[DFT-r2SCAN] LiFe2Ir4Ga [P4/mmm]: shear modulus = 112 GPa, Young's modulus = 289 GPa
[r²SCAN+rVV10] Y₃Ge₄Br [Pmmn, orthorhombic]: density = 5.93 g/cm³, energy above competing phases = 66 meV/atom, cohesive energy = 4.85 eV/atom, states at Fermi level = 0.32 per eV per atom